Computed values

| crystal | space group | functional | remark | result |
|---|---|---|---|---|
| Ca₂NiIr₄Ge₃ | P-4m2 | r2SCAN | - | C11 217 GPa; C12 103 GPa; C13 135 GPa; C33 226 GPa; C44 50.6 GPa; C66 67.8 GPa |
| Fe₂SeS₃ | Pm | r2SCAN | - | C46 -1.3 GPa |
| CaVO2(PO4) | P21/c | r2SCAN | - | C11 104 GPa; C12 62.0 GPa; C13 69.4 GPa; C22 189 GPa; C23 64.7 GPa; C33 168 GPa |
| cubic BaHfS₃ | - | r2SCAN+rVV10 | - | C11 172 GPa; C12 39.8 GPa; C44 39.3 GPa |
| Mn₅SnO₈ | C2 | r2SCAN+U | - | C46 0.8 GPa |
| HfTa₃B₄ | Pmm2 | r2SCAN | - | C11 544 GPa; C12 165 GPa; C13 144 GPa; C22 508 GPa; C23 145 GPa; C33 485 GPa |
| KMgCl3 | Pnma | r2SCAN | - | C44 20.1 GPa; C55 16.7 GPa; C66 22.0 GPa |
| Pb₂YSbO₆ | C2/c | r2SCAN | - | C11 181 GPa; C12 59.3 GPa; C13 106 GPa; C22 165 GPa; C23 97.1 GPa; C33 225 GPa |
| MoCoP | P-62m | r2SCAN | - | C11 463 GPa; C12 188 GPa; C13 175 GPa; C33 414 GPa; C44 151 GPa |
| PdZn₂In | P6₃/mmc | r2SCAN | - | C11 154 GPa; C12 127 GPa; C13 46.6 GPa; C33 174 GPa; C44 18.1 GPa |
| IrAu₂Zn₆ | C2/m | r2SCAN | - | C46 3.7 GPa |
| Y₂SiO₄(CO₃) | P-1 | r2SCAN | - | C44 44.9 GPa; C55 74.1 GPa; C66 54.5 GPa; C14 3.7 GPa; C15 2.0 GPa; C16 -3.6 GPa |
| C12H21NO | P21 | r2SCAN+rVV10 | - | C11 15.1 GPa; C12 11.0 GPa; C13 6.0 GPa; C22 27.9 GPa; C23 9.2 GPa; C33 17.4 GPa |
| Ca₂Mn₂C₂N | C2/m | r2SCAN | - | C46 6.8 GPa |
| Mg₂Pt₉Au | P4/mmm | r2SCAN | - | C11 285 GPa; C12 188 GPa; C13 178 GPa; C33 290 GPa; C44 77.7 GPa; C66 104 GPa |
| La₈AgAu₂ | C2/m | r2SCAN | - | C11 63.1 GPa; C12 20.8 GPa; C13 26.9 GPa; C22 55.9 GPa; C23 31.9 GPa; C33 48.8 GPa |
| DyPtF₇ | P2₁/c | r2SCAN | - | C46 -22.2 GPa |
| Sr₃MoO₆ | P2₁/c | r2SCAN | - | C44 55.9 GPa; C55 47.5 GPa; C66 59.4 GPa; C15 -3.0 GPa; C25 16.9 GPa; C35 -18.7 GPa |
| Ho₂RhSi₃ | P6₃/mmc | r2SCAN | - | C11 277 GPa; C12 93.2 GPa; C13 50.8 GPa; C33 158 GPa; C44 68.0 GPa |
| NiRhB | C2/m | r2SCAN | - | C44 125 GPa; C55 98.1 GPa; C66 107 GPa; C15 -23.3 GPa; C25 0.5 GPa; C35 38.9 GPa |
| Na₆SrI₈ | Fm-3m | r2SCAN+rVV10 | - | C11 34.1 GPa; C12 7.3 GPa; C44 7.8 GPa |
| La2N2Te | C2/c | r2SCAN | - | C11 137 GPa; C12 53.3 GPa; C13 54.9 GPa; C22 94.3 GPa; C23 40.9 GPa; C33 135 GPa |
| Pb₂Mn₂CrO₉ | P-1 | r2SCAN+U | - | C24 -4.7 GPa; C25 -2.6 GPa; C26 0.1 GPa; C34 -1.3 GPa; C35 -2.8 GPa; C36 -2.3 GPa |
| MgV₂O₂(PO₄)₂ | P1 | r2SCAN+U | - | C24 13.0 GPa; C25 7.7 GPa; C26 -3.2 GPa; C34 1.4 GPa; C35 -1.9 GPa; C36 15.4 GPa |
| Fe2CoSnC | Cmmm | r2SCAN | - | C44 85.4 GPa; C55 64.6 GPa; C66 103 GPa |
| ErPd₂Ge | Pnma | r2SCAN | - | C11 181 GPa; C12 107 GPa; C13 105 GPa; C22 225 GPa; C23 94.2 GPa; C33 176 GPa |
| Hf₂TiCu | P4/mmm | r2SCAN | - | C11 193 GPa; C12 66.8 GPa; C13 102 GPa; C33 163 GPa; C44 62.5 GPa; C66 48.7 GPa |
| MgZnNiTi₃O₉ | P3 | r2SCAN+U | - | C11 347 GPa; C12 163 GPa; C13 110 GPa; C33 281 GPa; C44 66.8 GPa; C14 -14.9 GPa |
| Mn₂CoB₂ | Cmmm | r2SCAN | - | C11 447 GPa; C12 122 GPa; C13 131 GPa; C22 446 GPa; C23 129 GPa; C33 337 GPa |
| NiPd6Sb2 | R-3m | r2SCAN | elastically unstable | C11 206 GPa; C12 151 GPa; C13 108 GPa; C33 214 GPa; C44 19.5 GPa; C14 27.7 GPa |
| Ti₃Nb₃GeSi₂ | P-62m | r2SCAN | - | C11 293 GPa; C12 107 GPa; C13 130 GPa; C33 250 GPa; C44 105 GPa |
| La4GaGe3 | Pmm2 | r2SCAN | - | C11 116 GPa; C12 43.9 GPa; C13 27.3 GPa; C22 112 GPa; C23 42.4 GPa; C33 121 GPa |